K2PbGe2Se4 in C2/m / HSE06 / mean distance from Ge to its 3 nearest neighbours: 2.584 Å
Fe4Si5Ge3 in C2 / r2SCAN / mean distance from Ge to its 3 nearest neighbours: 2.287 Å / mean distance from Si to its 3 nearest neighbours: 2.242 Å
Sc2Zr2Fe2SiGe3 in Cm / r2SCAN / mean distance from Ge to its 3 nearest neighbours: 2.504 Å / mean distance from Si to its 3 nearest neighbours: 2.240 Å
Sr2Ni2SnGe3 in Cm / r2SCAN / mean distance from Ge to its 3 nearest neighbours: 2.488 Å
La2Pt2Si3Ge in Amm2 / r2SCAN / mean distance from Ge to its 3 nearest neighbours: 2.510 Å